With LDA on r²SCAN+rVV10 geometries, we obtain for a substrate-free HfO2 film with a thickness of 5 cation layers, cut parallel to the (111) plane of the polar Pca21 crystal (P along [001], double-sided H2O adsorption (3 per face) with 1 H⁺ removed at P+ and re-adsorbed at P−, all per 45 Å² cell) (remark: not checked against measurements; sensitive to the arrangement of H) a vacuum level difference between the polar faces (positive minus negative) of 0.84 eV.